[DFT-r2SCAN] NiSc₄Ge₈ [Pmm2]: clean-limit London penetration depth (r2SCAN, with any spin-orbit correction) = 56 nm, r2SCAN superconducting coherence length in the clean limit, including any spin-orbit correction = 4173 nm, λ⟨ω²⟩ (r2SCAN, with any SOC correction) = 130 meV², ω_log = 15.9 meV
[DFT-r2SCAN] Ti₃SiC₂ [P6₃/mmc]: clean-limit London penetration depth (r2SCAN, with any spin-orbit correction) = 54 nm, r2SCAN superconducting coherence length in the clean limit, including any spin-orbit correction = 1969 nm, λ⟨ω²⟩ (r2SCAN, with any SOC correction) = 604 meV², logarithmic average phonon frequency ω_log in r2SCAN, including any spin-orbit correction = 29.8 meV
[DFT-r2SCAN] Y4ZrN5 [I4/m]: clean-limit London penetration depth (r2SCAN, with any spin-orbit correction) = 57 nm, r2SCAN superconducting coherence length in the clean limit, including any spin-orbit correction = 3915 nm, λ⟨ω²⟩ (r2SCAN, with any SOC correction) = 612 meV², logarithmic average phonon frequency ω_log in r2SCAN, including any spin-orbit correction = 33.4 meV
[DFT-r2SCAN] Ti4SiN2 [Cmcm]: clean-limit London penetration depth (r2SCAN, with any spin-orbit correction) = 77 nm, r2SCAN superconducting coherence length in the clean limit, including any spin-orbit correction = 483 nm, λ⟨ω²⟩ (r2SCAN, with any SOC correction) = 600 meV², logarithmic average phonon frequency ω_log in r2SCAN, including any spin-orbit correction = 31.2 meV, clean-limit depairing current density = 3.5 MA/cm²
[DFT-r2SCAN] Ba2Zn3In5 [Ibam]: clean-limit London penetration depth (r2SCAN, with any spin-orbit correction) = 53 nm, r2SCAN superconducting coherence length in the clean limit, including any spin-orbit correction = 1136 nm, λ⟨ω²⟩ (r2SCAN, with any SOC correction) = 61 meV², ω_log = 9.1 meV